Simulation summary

| Formula | Space group | Functional | DOS asymmetry about the Fermi level (excess of states just below over just above) [%] | Lesser of the two DOS values on either side of the Fermi level [per eV per atom] |
|---|---|---|---|---|
| Sc$_3$CoNi$_2$Sb$_3$ | #119 | r²SCAN | 34 | 0.31 |
| AcRu$_2$Ga$_2$ | #139 | r²SCAN | 45 | 0.45 |